Task: estimate the HSE06 ΔSCF on r²SCAN+rVV10 geometries result for a C atom (in C6H17HfN2Se; bonded to 2 H, N and C; one of 2 alike) of the adsorbed product of the step O-Hf(NEtMe)3* + H2Se → O-Hf(NEtMe)2(SeH)* + HNEtMe (earlier: Hf(NEtMe)4 binds at O-H and loses NEtMe as HNEtMe) on OH-terminated α-cristobalite SiO$_2$(101) bearing 4.9 single Si–OH groups per square nanometer (surface concentration Γ = 0.61 nm⁻²) (remark: its lab check passed, but had no case like this; the product may have lower forms).
Answer: C 1s BE (vs. E$_{vac}$ of the adsorbate-free surface, one-point calibration to experiment) 290.58 eV